Calculated properties

compound & system & functional & remark & decimal logarithm of the second-order Eyring rate coefficient per bond in dm³ mol⁻¹ s⁻¹ at 25 °C and infinite dilution \\
\hline
aqueous oxidation of the Si-Si bond of SiH(OSiH3)2-SiH3 (a cluster model of silicon's native oxide) by HO2⁻ & with 3 extra water molecules treated explicitly, 1 mol L⁻¹ etchant, oxidation via a multistep mechanism & ωB97M-V/SMD//B3LYP-D4 & this method missed its lab check & 8.6 \\